First-principles data

BN in F-43m, No. 216 (+2% equibiaxial strain in (001), other strain components zero) was studied in GGA-PBEsol, where its electron effective mass equals 0.39 mₑ.

Within SCAN, BaTe3 in P-42_1m, No. 113 (remark: doubtful: this method may have relaxed the cell to another structure than the given one) is found to have an electron effective mass of 0.42 mₑ.

Within PBE+D4, MgLi2O2 in P-3m1 is found to have an electron effective mass of 0.52 mₑ.

Within GGA-PBEsol, ScGaAl2N4 in P-42m, No. 111 is found to have an electron effective mass of 0.31 mₑ.

Within GGA-PBEsol, LuScP2O8 in I-4m2, No. 119 is found to have an electron effective mass of 2.89 mₑ.

Within GFN1-xTB (tight binding), c-BAs (-0.8% (111) biaxial strain) is found to have an electron effective mass of 0.35 mₑ.

Within r²SCAN, ScAl2N3 in I-4m2 (on the lattice of GaAl2N3) is found to have an electron effective mass of 0.48 mₑ.

3C-SiC (shear strain of +5.4% between the [001] and [110] directions) was studied in GGA-PBE, where its electron effective mass equals 0.29 mₑ. Experiment gives unstrained SiC (zincblende, F-43m) an electron mass of 0.31 m_e.

GaP was studied in DFT-LDA, where its electron effective mass equals 0.31 mₑ. Measurements on it find an electron mass of 0.25 m_e (n-type, cyclotron mass, B along [100], pulsed-field cyclotron resonance).

Within r²SCAN, half-Heusler TiNiSn (at 7.5 GPa) is found to have an electron effective mass of 0.73 mₑ. As measured, TiNiSn (half-Heusler, F-43m) has an electron mass of 1.9 m_e (polycrystal, 1.3e+19 carriers per cm³, 298 K, density-of-states, derived from Seebeck coefficient and carrier density, minor Ti6Sn5 and Sn phases, Seebeck and Hall).

MgZnSSe in P3m1, No. 156 was studied in GGA-PBEsol, where its electron effective mass equals 0.17 mₑ.

Within DFT-LDA, YScGaN3 in P3m1 is found to have an electron effective mass of 0.35 mₑ.

AlBNP in P3m1 (+0.5% uniaxial strain along [11-20]) was studied in DFT-LDA, where its electron effective mass equals 0.42 mₑ.

ZnSiN2 in P3m1, No. 156 (at 3 GPa) was studied in GGA-PBEsol, where its electron effective mass equals 0.24 mₑ.

Within GGA-PBE, K2PdC2 in P-3m1, No. 164 (+1% uniaxial strain parallel to [0001]) is found to have an electron effective mass of 0.38 mₑ.

Within PBE+D3(BJ), Sr4Te3S in Pm-3m, No. 221 is found to have an electron effective mass of 0.30 mₑ.